Simulation summary

compound	symmetry	method	remark	formation energy per atom [eV per atom]
Mo2S3Te	Imm2	LDA	doubtful: it includes the strain energy of another functional's geometry	-1.0
RuVO4	Cmmm, orthorhombic	PBE	-	-1.7